- AlN(0001) with 0.75 F per top-layer Al atom, C atom (bonded to 2 H, C and Zn, and to Al of the surface; C-C 1.55 Å, C-Zn 1.98 Å, C-surface Al 2.27 Å) of intact adsorbed ZnEt2, coverage 1.00 per nm²: r²SCAN ΔSCF on r²SCAN+rVV10 geometries (remark: not checked against measurements; the slab has an unscreened polarization field; at best metastable, as a reacted form is lower; a bond of the surface opens) core-level binding-energy shift of C 1s with respect to C bonded to 2 H, C and Zn in ZnEt2 vapor 1.52 eV, initial-state C 1s CLS relative to C bonded to 2 H, C and Zn in gas-phase DEZn 2.89 eV, final-state (screening) part of the C 1s shift (relative to C bonded to 2 H, C and Zn in gaseous ZnEt2) -1.37 eV
- bare In0.5Ga0.5As(110), O atom (bonded to H and O, and to Ga of the surface) of intact adsorbed H2O2, coverage 0.69 per nm²: r²SCAN ΔSCF on r²SCAN+rVV10 geometries (remark: not checked against measurements; the alloy is an ordered stand-in; at best metastable, as a reacted form is lower; less sure, as electrons probably drifted into a level that the hole pulls down) chemical shift ΔEb of the O 1s photoelectron line, referred to O attached to H and a second O in gas-phase H2O2 -2.24 eV, final-state (screening) part of the O 1s shift relative to O bonded to H and O in gaseous H2O2 -3.75 eV
- InN (space group P63mc) doped with 2.0×10²¹ cm⁻³ Ge (6.25% of the In sublattice), periodic array of neutral dopants, at the undoped r2SCAN lattice, no spin-orbit coupling: HSE06 on r²SCAN geometries (remark: not checked against measurements) band velocity at the Fermi surface normalized to the undoped band's (corrected for the dopant array's band folding) 1.01, band-unfolding weight on the Fermi surface 91 %, fraction of the band's weight on germanium at the Fermi surface 3.9 %, projected weight of the undoped band on the atom to be replaced, at the Fermi surface 2.5 %
- shorted metal-ferroelectric-metal structure of Pca2_1 ZrO2(001) with Ti-terminated TiN(111) as top and bottom electrodes, 8 cation planes thick, rock-salt TiN strained to fit the film, abrupt single-domain model, polarization counted from cubic fluorite, with 1 O added for each outermost cation at its top interface, at the top electrode: RPBE on r²SCAN+rVV10 geometries (remark: the same calculation in r2SCAN+rVV10 missed its lab check; includes any change in the interface's bonding) n-type Schottky barrier for P away from the electrode relative to P toward it 0.12 eV
- bare GaN(10-10), surface N atom (bonded to 3 Ga, and to C of the adsorbate; 0.1 Å above the adsorbate-free surface's top heavy atom) beside reacted Pt(MeCp)Me3 (split into C8H13Pt (on Ga and N) and CH3 (on Ga)), coverage 1.01 per nm²: PBEsol ΔSCF on r²SCAN+rVV10 geometries (remark: its lab check passed, but had no case like this; other products may be lower) N 1s binding energy (referenced to the vacuum level of the adsorbate-free surface, calibrated to one measured line) 403.24 eV, ΔEB(N 1s) relative to the substrate line 1.16 eV
- Ge4Se3S (P-1), Be_Ge defect, an ordered alloy, on the 2i site with 1 S + 2 Se neighbours at a mean 2.53 Å: r²SCAN+rVV10 dNN(Be–S) at q = 0 2.02 angstrom, beryllium displacement from the lattice site in the 0 charge state 0.98 angstrom
- single Al atom adsorbed at an A-type, square-microfaceted step of Ni(111): RPBE d(Ni)_min at the bottom of the step 2.40 angstrom, QTAIM charge at the foot of the step 1.19 e, unsigned Hirshfeld atomic spin moment at the foot of the step 0.08 μB
- clean silicon (111) surface with its 2×2 adatom–rest-atom reconstruction, surface Si atom (bonded to 5 Si; 1.1 Å below the adsorbate-free surface's top heavy atom) beside reacted AlMe3 (split into C2H6Al (on Si) and CH3 (on Si)), coverage 0.65 per nm²: r²SCAN+rVV10 (remark: the real surface's full reconstruction is left out; other products may be lower) shortest Si–Si bond length 2.44 angstrom, longest Si–Si bond 2.57 angstrom
- superlattice of alternating (110) layers of perovskite SrTiO3 and SrZrO3, 2 and 2 cation planes in turn, stress-free, space group Pc: r²SCAN+rVV10 (remark: not checked against measurements) fractional contribution of oxygen to the valence band edge 0.96, Ti contribution to the conduction band minimum 0.81, Zr contribution to the conduction band minimum 0.11, O contribution to the conduction band minimum 0.05
- sapphire (Al2O3), Ga_Al-V_Al complex, charge -1, spin 1, about C1 symmetry, nucleus: O with 4 Al at 1.86 to 2.01 Å, 2.5 Å from the atom with the most spin: r²SCAN on HSE06 geometries (remark: in a test radical the isotropic part was over 25% off the all-electron value) ¹⁷O hyperfine coupling (Axx + Ayy + Azz)/3 -10.3 MHz, anisotropic ¹⁷O hyperfine coupling constant b (A∥ = a + 2b) -10.2 MHz
- CH3OH on the TMM-covered Ru(0001) surface (2.9 TMM nm⁻²), 1.02 nm² cell, tmm: trimethylenemethane: optB88-vdW//rev-vdW-DF2 (remark: the same calculation in rev-vdW-DF2 missed its lab check on clean surfaces; it binds differently on the clean surface) adsorption energy difference from the bare surface (positive if weaker) 0.45 eV
- hexagonal InN, Nb_In defect: r²SCAN dNN(Nb–N) at q = +2 1.97 angstrom, niobium displacement from the lattice site in the +2 charge state 0.00 angstrom
- beta-Ga2O3, In_Ga-Ga_i complex, charge +3, on the Ga site with 4 O at 1.84 to 1.87 Å and the Ga site with 6 O at 1.94 to 2.07 Å, atom: O with 3 Ga at 1.90 to 2.06 Å and 1 In at 2.22 Å, 2.2 Å from the defect: r²SCAN O Bader charge q (ground state) -1.29 e, Bader charge difference Δq of O (defective minus pristine crystal) 0.02 e
- GeAsSe (Pnna), Bi_Se defect: DD-RSH-CAM (remark: a charge may not be stable; a further charge may be stable; this method missed its lab check) maximum stable charge state, q_max 3 e
- zinc-blende CdTe (F-43m), Y on Cd's site: r²SCAN+rVV10 with HSE06 band edges (remark: this method missed its lab check) maximum stable charge state, q_max 1 e, lowest stable charge state 0.00 e
- amorphous indium gallium zinc oxide with an atomic ratio of In:Ga:Zn = 5:1:6, In atom (with a share of the trapped electrons; neighbours O at 2.14, 2.27, 2.34 and 2.42 Å; nearest metal Zn at 2.84 Å; 1.57 Å from the defect) at an O vacancy with one H 2.5 Å away (charge -1; as H on metal; the missing O was bonded to 2 In and 2 Zn; the metals nearest to the vacant site are In at 1.6 Å, In at 1.9 Å, In at 2.5 Å, Zn at 2.5 Å and Zn at 2.8 Å): r²SCAN (remark: not checked against measurements; a learned potential made the glass; it may ionize in a larger cell; metals trap two of the electrons, and in HSE06 such forms are almost never as stable as charge +1; includes a lasting rearrangement of the glass; without the cell's charged background, about 0.2 eV higher per unit of positive charge; with the core hole its sign may differ) In 1s binding energy shift in the initial-state approximation, relative to the In mean in the pristine film 0.63 eV, initial-state In 1s core-level binding energy shift relative to the same atom in the defect-free structure 0.46 eV
- non-crystalline In-Ga oxide of metal composition In:Ga = 1:2, Ga atom (bonded to 5 O; 3.94 Å from the defect) at an O vacancy (charge 0; the missing O was bonded to 3 Ga; nearest metals Ga at 1.6 Å, Ga at 2.0 Å, Ga at 2.1 Å, In at 3.3 Å and Ga at 3.4 Å): r²SCAN (remark: such values missed their lab check; a learned potential made the glass; includes a lasting rearrangement of the glass) C_Q(⁷¹Ga) -23.7 MHz, asymmetry parameter of the nuclear quadrupole interaction 0.56
- non-crystalline In-Ga oxide of metal composition In:Ga = 3:1, O atom (bonded to 2 In and 1 Ga; 3.70 Å from the defect) at an O vacancy (charge +2; the missing O was bonded to 3 In; nearest metals In at 2.2 Å, In at 2.3 Å, In at 2.4 Å, Ga at 3.6 Å and Ga at 3.8 Å): LAK on r²SCAN geometries (remark: such values missed their lab check; a learned potential made the glass; includes a lasting rearrangement of the glass) C_Q(¹⁷O) 3.90 MHz
- pristine Ir(111), C atom (bonded to 3 H and C; one of 4 alike) of intact adsorbed SiH2(NEt2)2, coverage 0.63 per nm²: r²SCAN on r²SCAN+rVV10 geometries (remark: at best metastable, as a reacted form is lower) ground-state QTAIM charge of C -0.03 e, Bader charge of C with the core hole (hole charge included) -1.12 e, extra electrons in the adsorbate's Bader volumes with the core hole relative to the ground state (overestimate of charge transfer) 0.39, peak-to-peak variation of the initial-state carbon 1s shift among like atoms 0.25 eV
- CO on S's site in free-standing monolayer 1T-HfS2: HSE (remark: the same atoms are lower as another defect; such sites, shapes and spins missed their lab check) total magnetic moment (spin only) in charge state +2 0.0 μB, total magnetic moment (spin only) in charge state +1 1 μB, total magnetic moment (spin only) in charge state 0 0.0 μB, total magnetic moment (spin only) in charge state -1 1 μB, total magnetic moment (spin only) in charge state -2 0.0 μB
- H/Ge(111) (1 ML, on-top sites), ordered monolayer of the alkyne C6H10 (Ge-H* + R-C≡CH → Ge-CH=CHR*, R = butyl), 4.81 molecules per nm², 2 per cell: BEEF-vdW on rev-vdW-DF2 geometries (remark: this kind of calculation missed its lab check; such changes were mostly too negative) ΔΦ (vacuum level shift, no band bending) -1.07 eV
- HfO2 on (001)-oriented Si, O atom (bonded to 3 Hf at 2.05 to 2.28 Å; 4.0 Å from the defect's centre; 2.8 Å into the amorphous HfO2 from the interface) at an O vacancy with added 2 H (charge 0; at the interface) in a stack: r²SCAN ΔSCF on HSE06 geometries (remark: atoms' shifts narrowly missed their lab check; one small model of the interface) O 1s core-level shift (CLS) referenced to the same atom in the defect-free cell -0.01 eV
- non-crystalline In-Ga oxide of metal composition In:Ga = 1:5, O atom (bonded to 1 In and 2 Ga; 3.48 Å from the defect) at an O vacancy (charge +2; the missing O was bonded to 3 Ga; nearest metals Ga at 1.7 Å, Ga at 2.1 Å, Ga at 2.2 Å, Ga at 2.5 Å and Ga at 3.3 Å): r²SCAN (remark: not checked against measurements; a learned potential made the glass; without the cell's charged background, about 0.2 eV higher per unit of positive charge; with the core hole its sign may differ) O 1s binding energy shift in the initial-state approximation, relative to the O mean in the pristine film 0.29 eV, initial-state O 1s core-level binding energy shift relative to the same atom in the defect-free structure -0.28 eV
- isolated slab with 6 metal-atom layers built from bulk P42/nmc ZrO2 in the (110) orientation, indexed on a 3.6 × 3.6 × 5.2 Å cell, with 2 × (O added as a peroxide) on each face per 26 Å² cell: PBEsol on r²SCAN+rVV10 geometries (remark: not checked against measurements; it may have no barrier to the lower form; only metastable) γ_surf (mean of both faces, relative to the crystal and free O2 at 0 K) 1.65 J/m2, E_form from bulk monoclinic P21/c and free molecular O2 at 0 K 533.2 meV per cation, magnitude of the vacuum potential step across the slab 0.01 eV
- vanadium nitride (VN) (P-6m2), vacancy-mediated migration of Os, on V's site, paired with a vacancy of V, rich limits set by the pure elements or spontaneous vacancies, ignoring other compounds: PBEsol on r²SCAN geometries (remark: the same calculation in r2SCAN missed its lab check; diffusion in real samples may be far faster) V-rich activation energy for diffusion via equilibrium vacancies 7.34 eV, N-rich activation energy for diffusion via equilibrium vacancies 4.58 eV
- am-SiO2 with 4.1 F per nm² of surface, ligand transfer F* + CCl4 → Cl* + CFCl3, which hands Cl to a top Si atom (originally bonded to 3 O and 1 F), 1.45 nm² cell: RPBE//r²SCAN+rVV10 (remark: not checked against measurements; one patch of a glass that a learned potential made; the surface is metastable, as it has a lower form) adsorption energy of the reactant in the initial state, negative when bound 0.39 eV, ΔE (separated reactants → separated products) 0.30 eV, energy of reaction from the isolated reactants to the adsorbed products, without desorption 1.79 eV, desorption energy of the product molecule -1.48 eV
- initially bare 4H-SiC(11-20), after adsorbing 7.5 H per nm², 1.07 nm² cell: HSE06//r²SCAN+rVV10 (remark: r2SCAN+rVV10 missed its lab check on level shifts) modification-induced vacuum level shift, measured against the potential deep inside the slab -0.55 eV
- Mg adatom on Rh(110): GGA-PBEsol (remark: the same calculation in r2SCAN+rVV10 missed its lab check on metal adatoms) E_ads (vs. isolated atom, negative = bound) -3.209 eV
- reaction Al(N(CH3)2)2(dmap)* → Al(N(CH3)2)(dmap)* + N(CH3)2* on Al-terminated NiAl(100), dmap: 1-dimethylamino-2-propoxide: RPBE//rev-vdW-DF2 (remark: this method puts whole depositions too far uphill) reaction energy at infinite separation of the adsorbed species -0.56 eV
- pristine Al(111), ordered monolayer of the sulfonic acid C6H6O3S (R-SO3H → RSO3* + ½ H2, R = phenyl), 3.63 molecules per nm², 1 per cell: optB88-vdW on rev-vdW-DF2 geometries (remark: not checked against measurements; noisy by about 0.05 eV) Φ_bare 4.23 eV
- tetragonal GeO2, As_Ge-V_O complex, charge 0, spin 1/2, about Cs symmetry, nucleus: O with 3 Ge at 1.86 to 1.96 Å, 1.96 Å from the atom with the most spin, mean of 2 alike: PBEsol on HSE06 geometries (remark: this charge is never the stable one) ¹⁷O hyperfine coupling (Axx + Ayy + Azz)/3 -79.6 MHz, anisotropic ¹⁷O hyperfine coupling constant b (A∥ = a + 2b) -7.24 MHz, ¹⁷O CQ 7.65 MHz, N↑ − N↓ in the atom's Voronoi cell 0.056 electrons
- C substituting for O together with added H near the amorphous SiO2/amorphous InGaZnO4 interface (structural model 2), 1.7 Å into the amorphous SiO2 from interface 1: HISS (remark: one site in one model; the passivant doesn't stay bonded at the defect; a nearby site is lower; a lower state of another sort isn't counted; includes a wider rearrangement of the stack; an unsure charge correction; the same calculation in HSE06 missed its lab check) thermodynamic transition level ε(+5/+4) relative to the valence band maximum of amorphous InGaZnO4 1.83 eV